Computed values

scheelite-type yttrium orthovanadate by HSE06 => calculated smallest valence-to-conduction band gap at the same k-point 4.400 eV [measured: YVO4 (I41/amd): optical gap = 4.0 eV (approximate absorption edge)]
Rb4TlBr5 (I4) by HSE06 => volume per atom 42 Å³/atom
Sr2CuS3 (Immm), lattice parameters set to Ba2CuS3 values by r2SCAN => average nearest-neighbour interatomic distance 2.606 angstrom, average distance from the Sr site to its 7 nearest neighbors 3.195 angstrom
monoclinic tungsten diphosphide, +3% strain along [100], no Poisson relaxation by HSEsol => DOS near E_F (about ±0.2 eV) 0.179 states/eV per atom, energy difference ΔE with respect to the unstrained lattice 18.93 meV/atom, uniaxial stress σ (positive in tension) 13.57 GPa
Co3Si (Pm-3m), -0.75% (111) biaxial strain by HSE06 => volume per atom 11 Å³/atom
Mg2CdZnO4 (P-4m2), -1% [001] uniaxial strain by r²SCAN+D3(BJ)-ATM => mean clamped-ion dielectric constant 3.693, long-wavelength index of refraction (isotropic average) 1.922
SnAs4Se7 (P-3m1), lattice parameters set to SnSb4Se7 values by rVV10 => minimum optical phonon frequency ω_min at the Γ point (imaginary modes negative) -97.89 cm^-1
Cd3Sc3As3SeS2 (Cm) by PBEsol (remark: doubtful: it relaxed to a cell whose proportions differ from the given one's by over 8%) => mean clamped-ion dielectric constant 7.864, long-wavelength index of refraction (isotropic average) 2.804